r²SCAN run on SrCaZrTiO6 (space group F-43m) finished: average net Bader charge per Sr atom = 1.64 e, average net Bader charge per Ca atom = 1.66 e, average net Bader charge per Zr atom = 2.63 e, average net Bader charge per Ti atom = 2.37 e, average net Bader charge per O atom = -1.38 e
r²SCAN run on ScGa (space group Pm-3m) finished: formation enthalpy = -0.63 eV atom⁻¹
r²SCAN run on AlNi₂Ti₅Zr₂ (space group P4/mbm) finished: CIELAB lightness L* = 81, colour parameter a* = 0.00, yellowness (b*) = 4, CIELAB chroma C* = 4
r²SCAN run on Zn₄Cu₂Ni₅ (space group P1̄) finished: V/N = 11.5 A^3/atom
r²SCAN run on Zr2NbAl (space group Cmcm) finished: elastic modulus c11 = 165 GPa, elastic modulus c12 = 90.8 GPa, elastic modulus c13 = 90.3 GPa, elastic modulus c22 = 194 GPa, elastic modulus c23 = 74.2 GPa, elastic modulus c33 = 192 GPa
r²SCAN run on Ga₂Ni₂MgY (space group P3̄m1) finished: reflectance (λ = 450 nm) = 44 %, reflectance (λ = 550 nm) = 54 %, reflectance (λ = 633 nm) = 61 %, reflectance (λ = 650 nm) = 62 %
r²SCAN run on Mg2Pd5SnSi2 (space group P4/mbm) finished: formation enthalpy = -0.59 eV atom⁻¹
r²SCAN run on Sn₂Zn₂Ba₃ (space group C2/m) finished: elastic modulus c11 = 42.6 GPa, elastic modulus c12 = 19.7 GPa, elastic modulus c13 = 23.9 GPa, elastic modulus c22 = 41.9 GPa, elastic modulus c23 = 21.6 GPa, elastic modulus c33 = 48.4 GPa
r²SCAN run on PtCuAsSe₂ (space group Cmc2₁) finished: absorption cross section per unit volume of a small sphere in water from 400 to 700 nm = 13 μm²/μm³, absorption cross section per unit volume of a small sphere in water from 700 to 1350 nm = 3.7 μm²/μm³
r²SCAN run on InSc₂Ge (space group P2₁/m) finished: real part of the relative permittivity at 633 nm = 7.9, ε2 at 633 nm = 16
r²SCAN run on ZnAu₆Cu₅ (space group Immm) finished: worst-axis ρ0λ = 9.27 ×10⁻¹⁶ Ω m²
r²SCAN shifted to the HSE06 gap run on stranskiite (CuZn₂As₂O₈) finished: n (λ = 589 nm, E at 22° to c) = 1.76, principal refractive index at 589 nm (21° from b) = 1.84, RI at 589 nm (vibration direction 47° from a) = 1.87